DFT results

formula	space group	system	method	result
Cu6In	P63/m	-	r2SCAN	calculated density 9.20 g cm⁻³; energy above the convex hull of competing phases 41 meV/atom; atomisation energy per atom 3.66 eV per atom; density of states at the Fermi energy 0.26 per eV per atom
orthorhombic Mn2BaTe2S	Pmmn	-	r2SCAN+rVV10	calculated density 4.79 g cm⁻³; energy above the convex hull of competing phases 30 meV/atom; atomisation energy per atom 4.11 eV per atom
MoFe2Ga4	I4/mmm	-	r2SCAN	calculated density 7.48 g cm⁻³; energy above the convex hull of competing phases 91 meV/atom; atomisation energy per atom 3.82 eV per atom; density of states at the Fermi energy 0.33 per eV per atom
InWO	P-1	-	r2SCAN	calculated density 9.72 g cm⁻³; atomisation energy per atom 5.39 eV per atom; density of states at the Fermi energy 0.291 per eV per atom
cubic Ir4O	Pm-3m	-	r2SCAN	calculated density 19.14 g cm⁻³; energy above the convex hull of competing phases 1236 meV/atom; atomisation energy per atom 5.32 eV per atom; density of states at the Fermi energy 0.96 per eV per atom
monoclinic Ni3GdO6	P21/c	-	r2SCAN+U	calculated density 6.09 g cm⁻³
trigonal CuSbSe2	P3m1	-	r2SCAN+rVV10	calculated density 6.15 g cm⁻³; atomisation energy per atom 3.28 eV per atom
monoclinic Ti5Si2O	C2/m	-	r2SCAN	calculated density 4.63 g cm⁻³; energy above the convex hull of competing phases 50 meV/atom; atomisation energy per atom 5.67 eV per atom; density of states at the Fermi energy 0.46 per eV per atom
Sn2Ge2Sb5	P-3m1	-	r2SCAN+rVV10	calculated density 6.44 g cm⁻³; energy above the convex hull of competing phases 35 meV/atom; atomisation energy per atom 3.20 eV per atom; density of states at the Fermi energy 0.24 per eV per atom
Ni9O10	P-1	-	r2SCAN+U	calculated density 6.39 g cm⁻³; energy above the convex hull of competing phases 42 meV/atom
orthorhombic Pt4CrTi	Pmmm	-	PBEsol	calculated density 16.82 g cm⁻³; energy above the convex hull of competing phases 117 meV/atom; density of states at the Fermi energy 0.66 per eV per atom
PtAgC	P-3m1	-	r2SCAN	calculated density 12.69 g cm⁻³; energy above the convex hull of competing phases 368 meV/atom; atomisation energy per atom 5.07 eV per atom; density of states at the Fermi energy 0.16 per eV per atom
triclinic RhYSe3	P-1	non-spin-polarized	r2SCAN+rVV10	calculated density 5.89 g cm⁻³; atomisation energy per atom 4.94 eV per atom; density of states at the Fermi energy 0.113 per eV per atom
trigonal TiInO3	P-3	-	r2SCAN+U	calculated density 5.05 g cm⁻³; energy above the convex hull of competing phases 54 meV/atom
tetragonal Hf2NiN2	I4/mmm	-	r2SCAN	calculated density 12.62 g cm⁻³; atomisation energy per atom 6.95 eV per atom; density of states at the Fermi energy 0.332 per eV per atom
rhombohedral Tc2ZnMgO6	R3	-	r2SCAN	calculated density 5.96 g cm⁻³; energy above the convex hull of competing phases 46 meV/atom; atomisation energy per atom 5.17 eV per atom